bare cubic TaN(100), distorted, surface Ta atom (bonded to 5 N, and to Br of the adsorbate; 0.5 Å below the adsorbate-free surface's top heavy atom; one of 2 alike) beside reacted Br2 (split into 2 × Br (on Ta)), coverage 0.65 per nm² by RPBE ΔSCF on r²SCAN+rVV10 geometries (remark: its lab check passed, but had no case like this; the thin slab distorts; the surface is metastable, as it has a lower form; the slab is probably too thin, so it may be 0.4 eV off; its calibration, in a metal, may not carry over; other products may be lower) -> core-level Ta 4f7/2 binding energy (from the Fermi level, calibrated to one measured line) 23.83 eV